Computed values

1. Rb3LuGe3O9 [No. 20]: r²SCAN electronic contribution to the dielectric constant 2.67, frequency of the softest optical mode at the Brillouin-zone center 5 1/cm, maximum zone-center phonon frequency with LO-TO splitting 919 1/cm
2. Cd5(BO3)3Br [No. 8]: r²SCAN magnetization M 0.00 μ_B/atom
3. Sr3Al2O6 [No. 139]: an independent-particle absorption spectrum (r2SCAN, shifted to HSE06's gap) Δn at 589 nm 0.026, n(589 nm) 1.82, calculated blueshift of the optical absorption onset from the electronic band gap 0.98 eV; vs measured: Sr3Al2O6 (phase not stated): refractive index 1.728 (at 589 nm)
4. Ba2Mo3N7 [No. 113]: r²SCAN mean atomic volume 17.9 A^3/atom
5. HgTiO3 [No. 161]: r²SCAN formation energy from the elements -2.09 eV per atom
6. Ni4AlB4 [No. 71]: PBEsol, at 300 K with vibrations mean atomic volume at T = 300 K from the PBEsol functional with lattice vibrations 8.66 A^3/atom
7. YNi2RhPt2 [Cmmm], compare: mixture: LDA volume V calculated within the local density approximation (LDA) 15.25 A^3/atom, LDA formation energy -0.540 eV per atom, largest magnetic moment on any atom from DFT-LDA 0.00 μB
8. LiGeAsTe [Pca21]: r²SCAN magnetization M 0.00 μ_B/atom
9. antiperovskite Lu3InN [Pm-3m]: r²SCAN magnetization M 0.00 μ_B/atom
10. GaBr3 [No. 194]: r2SCAN+D4 minimum splitting between the top two valence bands near the VBM 0.00 eV, lowest hole effective mass in any crystal direction 0.55 m0, maximum eigenvalue of the hole effective-mass tensor 2.24 m0, energy separation to the next band at the valence band maximum 0.48 eV, limited conduction-band density-of-states mass 2.09 m0
11. LiZr2NbIn2 [No. 123]: PBEsol calculated energy band gap 0.00 eV
12. Ba2Au [No. 166]: PBEsol ωln 5.3 meV, twice the first moment of the Eliashberg function α²F(ω) 15 meV²